First-principles data

At the mBEEF level, CaCu (space group Pm-3m) (on the lattice of CaZn) shows a calculated band gap Eg of 0.00 eV.

According to LDA, Rb4SiO4 (space group P-1) (-3% uniaxial strain along [100], other dimensions held) has a calculated band gap Eg of 2.58 eV.

According to LDA, C10H6N4O4 (space group Fmmm) has a calculated band gap Eg of 1.69 eV.

At the r2SCAN-L level, Cu2PtTe6 (space group P-31m) shows a calculated band gap Eg of 0.00 eV.

According to LDA, tetragonal perovskite NbKO3 (+1.8% shear strain between [110] and [001]) has a calculated band gap Eg of 1.55 eV.

According to SCAN+rVV10, GeSi3 (space group P-4m2) has a calculated band gap Eg of 0.70 eV.

According to HSE06, PdMoSe4 (space group P21/c) has a calculated band gap Eg of 0.00 eV.

At the WC level, GaPtMg (space group P-62m) shows a calculated band gap Eg of 0.00 eV.

At the HSE06 level, MgVO3 (space group Cmcm) (+1.6% biaxial strain in the (100) plane) shows a calculated band gap Eg of 4.00 eV.

At the HISS level, C4H4N8O2 (space group P21/c) (+2.4% uniaxial strain along [001]) shows a calculated band gap Eg of 4.08 eV.

At the HSE06 level, RuKF6 (space group R-3) shows a calculated band gap Eg of 3.63 eV.

At the r2SCAN level, CuMn3 (space group Pmmn) (-2.25% uniaxial strain along [001]) (remark: doubtful) shows a calculated band gap Eg of 0.00 eV.

According to revPBE0, ordered LiIn0.5Ga0.5SeTe (space group P1) has a calculated band gap Eg of 1.89 eV.

At the HSE06 level, OsBa2N2 (space group I4/mmm) shows a calculated band gap Eg of 1.01 eV.

At the HSE06 level, In2B4PSb5 (space group P3m1) shows a calculated band gap Eg of 0.00 eV.

According to PBEsol, RhRuMnGe (space group F-43m) (-1% biaxial strain in the (001) plane) has a calculated band gap Eg of 0.00 eV.